First-principles data

According to HSE06 + SOC, SrP (strontium phosphide) (space group P-62m, #189) has an intrinsic Seebeck coefficient along the a axis at 600 K of 187 uV/K, an intrinsic Seebeck coefficient along the a axis at 900 K of 200 uV/K, a c-axis Seebeck coefficient α_c (undoped, T = 600 K) of -589 uV/K and a c-axis Seebeck coefficient α_c (undoped, T = 900 K) of -428 uV/K.
According to r²SCAN and r²SCAN+rVV10, wurtz-stannite AgCd2GaSe4 has an electronic dielectric constant of 6.86, an ionic dielectric constant of 2.98, a real part of the refractive index of 2.62, a birefringence of 0.022, a sub-gap reflectivity R of 0.200 and an electronic polarizability volume of 33.4 Å³ per formula unit.
At the DFT (r2SCAN) level, β-beryllium monoxide shows a conduction-band Fröhlich electron–phonon coupling constant of 1.54, a polaron binding energy for electrons of 213 meV, a polaron mass for electrons of 0.79 m_0, a Fröhlich polaron coupling constant for holes of 3.12, an E_bind of the hole polaron of 442 meV and a hole effective mass including the polaron correction of 4.6 m_0.
At the DFT (r2SCAN) level, Zn3(BO3)(PO4) (zinc borate phosphate) (space group Cm, #8) (600 K) shows a phonon thermal conductivity of 1.2 W/mK, an isotope-pure lattice thermal conductivity (LTC) of 1.2 W/mK, a lattice contribution to the thermal conductivity with 100 nm grains of 1.2 W/mK, a thermal diffusivity α (lattice only) of 0.37 mm²/s, a constant-volume heat capacity of 3.29 MJ/(m³ K) and a C_v-weighted anharmonic phonon linewidth as % of frequency of 7.6.
At the DFT (r2SCAN) level, Sn3W(PO4)6 (space group R3, #146) shows an electronic dielectric constant of 2.94, an ionic dielectric constant of 4.65, a real part of the refractive index of 1.72, a birefringence of 0.014, a sub-gap reflectivity R of 0.069 and an electronic polarizability volume of 44.0 Å³ per formula unit.
According to DFT (r2SCAN), Na2C3O2 (space group C2/c, #15) has a conduction-band Fröhlich electron–phonon coupling constant of 6.84 and a mean LO phonon frequency ω_LO of 44 meV.
According to DFT (r2SCAN), Ba4Ta2WO12 (space group R3m) has an electronic dielectric constant of 4.44, an ionic dielectric constant of 49.3, a real part of the refractive index of 2.11, a birefringence of 0.111, a sub-gap reflectivity R of 0.127 and an electronic polarizability volume of 34.6 Å³ per formula unit.
According to r²SCAN+rVV10, Ba2CdS3 (barium cadmium sulfide) (space group Pnma, #62) has a Ba a-axis RMS displacement at 298 K of 0.103 Å, a root-mean-square displacement of barium atoms along b at 298 K of 0.095 Å, a 298 K rms displacement ⟨u_c²⟩^(1/2) of barium atoms of 0.103 Å, a Cd a-axis RMS displacement at 298 K of 0.101 Å, a root-mean-square displacement of cadmium atoms along b at 298 K of 0.102 Å and a 298 K rms displacement ⟨u_c²⟩^(1/2) of cadmium atoms of 0.108 Å.
At the DFT (r2SCAN) level, Ca4GeP4 (space group P42/nmc, #137) (600 K) shows a κ_L,a of 2.1 W/mK, a LTC along the b-axis of 2.1 W/mK and a c-axis lattice thermal conductivity of 1.8 W/mK.
At the DFT (r2SCAN) level, Sr4Zn3F14 (space group P-62m) (remark: has imaginary modes) shows a minimum phonon frequency (negative if imaginary) of -21 cm⁻¹, an ω_max of 501 cm⁻¹ and a highest longitudinal-optic mode frequency at the Brillouin zone centre of 499 cm⁻¹.
According to r²SCAN + SOC, L21 Fe2NbAl (remark: The undoped crystal's own electrons and holes change the coefficient by 10 μV/K or more up to 10¹⁸ per cm³ at 600 K and up to 10²⁰ at 900 K, and the second set's often at heavier doping and lower temperature too. Those values hang on the gap, and on giving electrons and holes the same relaxation time) has an undoped conductivity σ divided by scattering time τ at 300 K of 5.9e-05 ×10¹⁸ per Ω m s, an undoped conductivity σ divided by scattering time τ at 600 K of 0.053 ×10¹⁸ per Ω m s and an undoped conductivity σ divided by scattering time τ at 900 K of 0.73 ×10¹⁸ per Ω m s.
According to DFT (r2SCAN), GaF3 (space group Cmcm) has an electronic dielectric constant of 2.03, an ionic dielectric constant of 3.19, a real part of the refractive index of 1.42, a birefringence of 0.010, a sub-gap reflectivity R of 0.031 and an electronic polarizability volume of 3.28 Å³ per formula unit. When GaF3 (R-3c) is measured, the refractive index is 1.457 (at 589 nm).
According to HSE06 + SOC, conduction electrons in BaSrHfSnO6 (space group F-43m, #216) has a S at carrier concentration 1e+18 cm⁻³ and T = 300 K of -359 uV/K, a S at carrier concentration 1e+19 cm⁻³ and T = 300 K of -174 uV/K and a S at carrier concentration 1e+20 cm⁻³ and T = 300 K of -49 uV/K.
At the DFT (r2SCAN) level, double perovskite Sr2InOsO6 shows a vibrational free energy F_vib at T = 50 K of 57 meV per atom, a vibrational free energy F_vib at T = 100 K of 55 meV per atom, a vibrational free energy F_vib at T = 200 K of 43 meV per atom, a vibrational free energy F_vib at T = 298 K of 23 meV per atom, a vibrational free energy F_vib at T = 600 K of -76 meV per atom and a vibrational free energy F_vib at T = 1000 K of -264 meV per atom.
At the DFT (r2SCAN) level, BaPdSi3 (barium palladium silicide) (space group I4mm, #107) shows a 298 K rms displacement ⟨u_c²⟩^(1/2) of barium atoms of 0.082 Å, a root-mean-square displacement of barium perpendicular to the c axis at 298 K of 0.080 Å, a 298 K rms displacement ⟨u_c²⟩^(1/2) of palladium atoms of 0.084 Å, a root-mean-square displacement of palladium perpendicular to the c axis at 298 K of 0.077 Å, a 298 K rms displacement ⟨u_c²⟩^(1/2) of silicon atoms of 0.088 Å and a root-mean-square displacement of silicon perpendicular to the c axis at 298 K of 0.097 Å.
At the DFT (r2SCAN) level, Ag2Al2SeS3 (space group C2) (remark: signs depend on the cell's orientation) shows a clamped-ion electro-optic coefficient r32 of 0.62 pm/V, a clamped-ion electro-optic coefficient r43 of 0.61 pm/V, a clamped-ion electro-optic coefficient r12 of -0.33 pm/V, a clamped-ion electro-optic coefficient r52 of 0.49 pm/V, a clamped-ion electro-optic coefficient r41 of 0.46 pm/V and a clamped-ion electro-optic coefficient r61 of -0.33 pm/V.